Computed values

HSE06 hybrid DFT run on CdF4Rb2 in I4/mmm, (001) plane strained biaxially by +1.6%, remaining dimensions unchanged finished: calculated bandgap energy = 5.93 eV
r2SCAN+D3(BJ) run on tetradymite-type Sb2SeTe2 in R-3m, under an applied pressure of 4 GPa finished: relative change in volume ΔV/V0 = -8.743 %
PET-MAD-S 1.6+D3(BJ) (machine-learned potential) run on ordered Hf0.5Ti0.5SiO4 in C222, -1.5% strain applied along the [010] axis finished: strain energy Es = 1.581 meV atom⁻¹, σ (uniaxial, tension positive) = -3.119 GPa
r2SCAN meta-GGA run on Al3Pt2 in I4/mmm, lattice parameters set to Co2Al3 values finished: mean nearest-neighbour (NN) spacing = 2.476 Å, mean bond length between the Pt site and its 8 nearest neighbours = 2.507 Å
DFT-LDA run on BaPd2Sn2 in P-1 finished: density of states N(E) averaged over approximately EF ± 0.4 eV = 0.519 states/eV per atom
r2SCAN meta-GGA run on Sc2Cd in Cmcm finished: density of states N(E) averaged over approximately EF ± 0.2 eV = 1.093 states/eV per atom
PBE0+SOC run on Sc2Se3 in Pnma, (001) plane strained biaxially by +4.5%, remaining dimensions unchanged finished: calculated Eg^dir = 1.817 eV, strain energy Es = 43.79 meV atom⁻¹, ⟨σ∥⟩ (tension positive) = 6.317 GPa [measured: unstrained Sc2Se3 (Fddd): band gap = 2.13 eV]
LDA (VWN) run on ordered Zr0.5Ti1.5Pd in Amm2 finished: density of states N(E) averaged over approximately EF ± 0.4 eV = 0.824 states/eV per atom
DFT-LDA run on FeInLa2O6 in R-3 (remark: not the ground state) finished: maximum spin magnetic moment on a single atom = 4.095 μ_B
HSE06 hybrid DFT run on chalcopyrite As2GeZn, +2.4% biaxial strain parallel to (001) finished: calculated bandgap energy = 0.70 eV [measured: unstrained As2GeZn (chalcopyrite, I-42d): band gap = 1.15 eV (at Γ)]
DFT (PBEsol) run on wurtzite BeO in P6_3mc, +1.2% strain applied along the [1-100] axis finished: strain energy Es = 1.069 meV atom⁻¹, σ (uniaxial, tension positive) = 4.638 GPa
HSE06 hybrid DFT run on C54 Ge2Ti finished: density of states N(E) averaged over approximately EF ± 0.2 eV = 0.272 states/eV per atom
revTPSS run on Ge2HfNi2Pd in P4mm, +1% biaxial strain parallel to (001) finished: density of states N(E) averaged over approximately EF ± 0.2 eV = 0.983 states/eV per atom
HSE06+D3(BJ) run on ordered PtZr0.5Ti0.5S2Se2 in C2/m, lattice parameters set to Hf2ZrTiS4Se4 values finished: calculated bandgap energy = 0.79 eV
r2SCAN meta-GGA run on Na2S4SbSc in P2/m (remark: without LO-TO splitting) finished: ω_max(Γ) = 300 cm-1
MACE-MPA-0 (machine-learned potential) run on Cs2RuZnC6N6 in Fm-3m finished: volume = 19.6 Å³ per atom